Calculated properties

At the a collision-limit estimate on ωB97M-V//PBE0-D3(BJ) level, the gas-phase reaction SiCl(OMe)3 → Si(OMe)3 + Cl (remark: not checked against measurements) shows a log10 k∞ (s⁻¹), upper bound, 200 °C of -39.1, a log10 k∞ (s⁻¹), upper bound, 300 °C of -29.3 and a log10 k∞ (s⁻¹), upper bound, 400 °C of -22.3.
At the a collision-limit estimate on ωB97M(2)//PBE0-D3(BJ) level, the gas-phase reaction NbF4(SH) → NbF4 + SH (remark: not checked against measurements) shows a log10 k∞ (s⁻¹), upper bound, 200 °C of -12.2, a log10 k∞ (s⁻¹), upper bound, 300 °C of -7.0 and a log10 k∞ (s⁻¹), upper bound, 400 °C of -3.3.
According to a collision-limit estimate on CCSD(T)//PBE0-D3(BJ), the gas-phase reaction CHCl3 → CCl3 + H (remark: not checked against measurements) has a log10 k∞ (s⁻¹), upper bound, 200 °C of -26.3, a log10 k∞ (s⁻¹), upper bound, 300 °C of -18.7 and a log10 k∞ (s⁻¹), upper bound, 400 °C of -13.4.
According to a collision-limit estimate on ωB97M-V//PBE0-D3(BJ), the gas-phase reaction CoEt(CO)4 → CoEt(CO)3 + CO (remark: not checked against measurements) has a log10 k∞ (s⁻¹), upper bound, 200 °C of 8.4, a log10 k∞ (s⁻¹), upper bound, 300 °C of 10.0 and a log10 k∞ (s⁻¹), upper bound, 400 °C of 11.1.
At the a collision-limit estimate on CCSD(T)//PBE0-D3(BJ) level, the gas-phase reaction YCp3(NH2Me) → YCp3 + MeNH2 (remark: not checked against measurements) shows a log10 k∞ (s⁻¹), upper bound, 200 °C of 8.4, a log10 k∞ (s⁻¹), upper bound, 300 °C of 10.0 and a log10 k∞ (s⁻¹), upper bound, 400 °C of 11.1.
According to a collision-limit estimate on ωB97M(2)//PBE0-D3(BJ), the gas-phase reaction AlMe → Al + Me (remark: not checked against measurements) has a log10 k∞ (s⁻¹), upper bound, 200 °C of -17.3, a log10 k∞ (s⁻¹), upper bound, 300 °C of -11.4 and a log10 k∞ (s⁻¹), upper bound, 400 °C of -7.3.
At the a collision-limit estimate on ωB97M-V//PBE0-D3(BJ) level, the gas-phase reaction Ru(MeCp)(dmpd) → Ru(MeCp) + dmpd (dmpd: 2,4-dimethylpentadienyl) (remark: not checked against measurements; unsure, as CCSD(T) disagrees) shows a log10 k∞ (s⁻¹), upper bound, 200 °C of -34.0, a log10 k∞ (s⁻¹), upper bound, 300 °C of -24.3 and a log10 k∞ (s⁻¹), upper bound, 400 °C of -17.5.
At the a collision-limit estimate on r2SCAN-D4//PBE0-D3(BJ) level, the gas-phase reaction Ta(NtBu)(OMe)3 → Ta(NtBu)(OMe)2 + OMe (remark: not checked against measurements) shows a log10 k∞ (s⁻¹), upper bound, 200 °C of -29.2, a log10 k∞ (s⁻¹), upper bound, 300 °C of -20.4 and a log10 k∞ (s⁻¹), upper bound, 400 °C of -14.3.